DFT results

HISS run on N vacancy near the interface, SiO2 on Si3N4, distance to interface 2 = 3.6 Å, in a-Si3N4, Si coordination number 3 (remark: one site in one model; not converged with the cell's size; the same calculation in HSE06 missed its lab check) finished: (+1/0) charge transition level above the VBM of amorphous Si3N4 = 1.95 eV